Simulation summary

Q: What does DD-PBE0 on HSE06 geometries give for the iron-lithium pair (Fe_Ga–Li_i) in α-gallium mononitride (charge 0, spin 2, about Cs symmetry, nucleus: Ga with 4 N at 1.92 to 1.95 Å, 3.01 Å from the atom with the most spin) (remark: the isotropic part lacks core polarization)?
A: The Fermi contact term for ⁶⁹Ga is 8.84 MHz and the Ga-69 dipolar hyperfine constant A_dip (A∥ = A_iso + 2A_dip) is 0.80 MHz.